F6NbSr (space group Fm-3m); DFT-LDA; volume per atom 20 Å³ per atom
Ag2B2S3Se (space group P1), P1 order with 42% unlike pairs; HSE06 hybrid DFT; volume per atom 17 Å³ per atom